Calculated properties

Calculations on Ga on Cu's site in CuAuGa2O4 (P-6m2) with r2SCAN with HSE06 band edges (remark: further charges may be stable) yield a full width at half maximum of the emission band at 300 K for electron capture at charge +1 of 0.31 eV. With r2SCAN with HSE06 band edges, we obtain for interstitial Sc in AgScSe2 (P-3m1) (remark: further charges may be stable) an E(3+/2+) - E_VBM of 1.38 eV, an E_CBM - E(3+/2+) of 0.14 eV, an E(2+/+) - E_VBM of 1.46 eV, an E_CBM - E(2+/+) of 0.06 eV, an E(+/0) - E_VBM of 1.50 eV and an E_CBM - E(+/0) of 0.02 eV. With r2SCAN+rVV10, we obtain for the (21-34) surface plane of ordered Sr0.5Ca0.5Te (#166) (SrCaTe2-terminated, with SrCaTe2 beneath, from the bulk band edges) an E_vac − E_CBM of 2.73 eV. With r2SCAN+rVV10, we obtain for the (110) surface plane of rock-salt tin antimonide (SnSb-terminated, with SnSb beneath) a mean of the two principal surface stresses (tension positive) of 0.7 N/m.